{"compound": "RhPt5Pd4", "space_group": "P4/mmm", "system": "(110) surface, 5.8 Å film", "method": "hybrid DFT (HSE06)", "remark": "doubtful: it includes the strain energy of another functional's geometry", "specific surface energy [J/m^2]": 1.88}
{"compound": "CdSnCl6", "space_group": "R-3", "system": "(11-20) surface, 9.4 Å film", "method": "hybrid DFT (HSE06)", "specific surface energy [J/m^2]": 0.17}
{"compound": "(001) Sr2Au surface", "space_group": "Pnnm", "system": "4.5 Å thick film", "method": "DFT (r2SCAN)", "specific surface energy [J/m^2]": 0.56}
{"compound": "(110) V2Se3 surface", "space_group": "P-1", "system": "8.0 Å thick film", "method": "PET-OMat-S (machine-learned potential)", "remark": "not the ground state", "specific surface energy [J/m^2]": 0.48}
{"compound": "(100) Co2Ge3O8 surface", "space_group": "C2/m", "system": "14.3 Å thick film", "method": "DFT (PBEsol)", "specific surface energy [J/m^2]": 0.54}
{"compound": "(11-20) LaYCu2O4 surface", "space_group": "P-3m1", "system": "7.3 Å thick film", "method": "DFT (PBEsol)", "specific surface energy [J/m^2]": 0.78}
{"compound": "Y5Sc4In4", "space_group": "I4/m", "system": "(101) surface, 13.2 Å film", "method": "DFT (PBEsol)", "specific surface energy [J/m^2]": 1.33}
{"compound": "BaSr2RhO5", "space_group": "Immm", "system": "(100) surface, 3.8 Å film", "method": "hybrid DFT (HSE06)", "remark": "doubtful: it includes the strain energy of another functional's geometry", "specific surface energy [J/m^2]": 0.68}
{"compound": "(001) Si3C surface", "space_group": "Cmcm", "system": "10.0 Å thick film", "method": "DFT (PBEsol)", "specific surface energy [J/m^2]": 1.48}
{"compound": "Hf6VAs2", "space_group": "P-62m", "system": "(10-10) surface, 6.4 Å film", "method": "HISS", "remark": "doubtful: it includes the strain energy of another functional's geometry", "specific surface energy [J/m^2]": 1.62}
{"compound": "(001) PdHg surface", "space_group": "P213", "system": "7.8 Å thick film", "method": "WC", "remark": "doubtful: it includes the strain energy of another functional's geometry", "specific surface energy [J/m^2]": 1.24}
{"compound": "(010) Sr2HfTe4 surface", "space_group": "Pbam", "system": "19.7 Å thick film", "method": "DFT-LDA", "remark": "doubtful: it includes the strain energy of another functional's geometry", "specific surface energy [J/m^2]": 0.60}
{"compound": "(010) Sc2S3 surface", "space_group": "Fddd", "system": "7.7 Å thick film", "method": "r²SCAN+rVV10", "specific surface energy [J/m^2]": 0.71}
{"compound": "(100) MgPt2In surface", "space_group": "I4/mmm", "system": "8.3 Å thick film", "method": "PET-OMat-S (machine-learned potential)", "specific surface energy [J/m^2]": 1.03}
{"compound": "(010) MnIr5 surface", "space_group": "Cmmm", "system": "22.7 Å thick film", "method": "SevenNet-l3i5 (machine-learned potential)", "specific surface energy [J/m^2]": 2.43}
{"compound": "(001) A15 Mo surface", "system": "10.6 Å thick film", "method": "MS0", "remark": "doubtful: it includes the strain energy of another functional's geometry", "specific surface energy [J/m^2]": 3.12, "experiment": "Mo (Im-3m): mean surface energy = 2.6 J/m²"}
{"compound": "(010) Nb11Mo surface", "space_group": "Cmmm", "system": "13.8 Å thick film", "method": "PET-OMAD-S (machine-learned potential)", "specific surface energy [J/m^2]": 2.14}
{"compound": "(100) CsAlTe2 surface", "space_group": "I4/mcm", "system": "4.5 Å thick film", "method": "DFT (PBEsol)", "specific surface energy [J/m^2]": 0.19}
{"compound": "(001) FeSeS surface", "space_group": "P213", "system": "11.0 Å thick film", "method": "DFT (r2SCAN)", "specific surface energy [J/m^2]": 1.03}
{"compound": "W7Ag", "space_group": "Cmmm", "system": "(010) surface, 8.9 Å film", "method": "MACE-MPA-0 (machine-learned potential)", "specific surface energy [J/m^2]": 2.73}
{"compound": "inverse Heusler Mn2CoGe", "space_group": "F-43m", "system": "(110) surface, 4.0 Å film", "method": "DFT (r2SCAN)", "remark": "doubtful: it includes the strain energy of another functional's geometry", "specific surface energy [J/m^2]": 0.87}
{"compound": "(101) Sr3Au2Sn surface", "space_group": "P4/mmm", "system": "3.6 Å thick film", "method": "DFT (PBEsol)", "specific surface energy [J/m^2]": 0.79}
{"compound": "(001) Zr2MoSi6 surface", "space_group": "C222", "system": "6.7 Å thick film", "method": "hybrid DFT (HSE06)", "remark": "doubtful: it includes the strain energy of another functional's geometry", "specific surface energy [J/m^2]": 1.86}
{"compound": "(101) NbPt3Al2 surface", "space_group": "P4/mmm", "system": "10.9 Å thick film", "method": "MACE-MPA-0 (machine-learned potential)", "specific surface energy [J/m^2]": 1.71}
{"compound": "(111) antifluorite Mg2Ge surface", "system": "7.4 Å thick film", "method": "DFT (r2SCAN)", "specific surface energy [J/m^2]": 0.67}
{"compound": "(001) BaPtAl2 surface", "space_group": "Cmcm", "system": "3.7 Å thick film", "method": "DFT (r2SCAN)", "specific surface energy [J/m^2]": 1.07}
{"compound": "(11-20) Ti4NiGaN2 surface", "space_group": "P-6m2", "system": "5.9 Å thick film", "method": "DFT (r2SCAN)", "specific surface energy [J/m^2]": 2.12}
{"compound": "(11-20) Zr3C surface", "space_group": "R-3m", "system": "6.5 Å thick film", "method": "PET-MAD-S 1.6 (machine-learned potential)", "specific surface energy [J/m^2]": 2.19}
{"compound": "(110) RuIrCuAl surface", "space_group": "P4mm", "system": "6.1 Å thick film", "method": "HISS+SOC", "remark": "doubtful: it includes the strain energy of another functional's geometry", "specific surface energy [J/m^2]": 2.38}
{"compound": "(11-20) BaRhPd2Ga4 surface", "space_group": "R-3m", "system": "10.6 Å thick film", "method": "GAM", "remark": "doubtful: it includes the strain energy of another functional's geometry", "specific surface energy [J/m^2]": 0.78}
{"compound": "(001) SrLaSi3 surface", "space_group": "Cmcm", "system": "14.1 Å thick film", "method": "DFT (PBEsol)", "specific surface energy [J/m^2]": 0.77}
{"compound": "(11-20) TaW4Mo surface", "space_group": "P-3m1", "system": "11.2 Å thick film", "method": "DFT (PBEsol)", "specific surface energy [J/m^2]": 3.44}